{"formula": "tetragonal HfZrGeSiS2", "sg": "P-4m2, #115", "case": "2/2 superlattice", "xc": "GGA-PBEsol", "average volume per atom [Å³ per atom]": 16.7}
{"formula": "Pt2NiPdSi2", "sg": "P-4m2", "case": "2 + 2 superlattice", "xc": "WC", "average volume per atom [Å³ per atom]": 14.6}